Simulation summary

the reaction Mo((CH3)3CN)(N(CH3)2)* → Mo(N(CH3)2)* + (CH3)3CN* on Mo(110); r2SCAN+rVV10//rev-vdW-DF2 (remark: this method puts whole depositions too far uphill); ΔE of reaction with adsorbates at infinite separation: -0.03 eV
the reaction CHOH* → HCO* + H* on N/Ti-terminated TiN(100); RPBE//rev-vdW-DF2 (remark: not checked against measurements); ΔE of reaction with adsorbates at infinite separation: -0.09 eV
amorphous SiO2 surface bearing 4.1 OH groups per nm², reaction [C2H2N3]* + Mo(CO)6 → [C2H2N3]Mo(CO)5* + CO at a full inhibitor layer of 1,2,4-triazole (bound by triazole + OH* → C2H2N3* + H2O; 3.4 per nm²), 1.45 nm² cell; ωB97M-V//r2SCAN+rVV10 (remark: not checked against measurements; one patch of a glass that a learned potential made; the slab has a lower form); final-state energy with products adsorbed, relative to reactants at infinite separation: -0.14 eV; ΔE_rxn (separated reactants → separated products): 0.06 eV
IrCl* + H* → Ir* + HCl* on Ir(111); RPBE//rev-vdW-DF2 (remark: this method puts whole depositions too far uphill); ΔE of reaction with adsorbates at infinite separation: 2.20 eV
decomposition of adsorbed CH3C(O)2CC(CH)O to adsorbed CH3C(O)O and adsorbed CHC(C)O on the Ru(10-15) surface; optB88-vdW//rev-vdW-DF2 (remark: not checked against measurements); ΔE of reaction with adsorbates at infinite separation: -0.95 eV
hydroxylated monoclinic ZrO2(001), with 7.5 bridging OH per nm², reaction O-H* + HfCp(NMe2)3 → O-Hf(C5H5)(NMe2)2* + HNMe2 (first ligand exchange), 1.07 nm² cell; r2SCAN+rVV10 (remark: not checked against measurements); ΔE_rxn (separated reactants → separated products): -1.86 eV; reaction energy from separated reactants to separated products at the most favorable site found: -2.31 eV; reaction energy ΔE from non-interacting reactants to adsorbed products, desorption not included: -1.63 eV
acac(ads) + NH3(ads) → Hacac(ads) + NH2(ads) on Cu(111), Hacac: acetylacetone (enol), acac: acetylacetonate; r2SCAN+rVV10//rev-vdW-DF2 (remark: not checked against measurements); ΔE of reaction with adsorbates at infinite separation: 0.64 eV
MoO2Cl2* → MoO2Cl* + Cl* on the Si-terminated (10-11) surface of hexagonal MoSi2; optB88-vdW//rev-vdW-DF2 (remark: this method puts whole depositions too far uphill); ΔE of reaction with adsorbates at infinite separation: -0.52 eV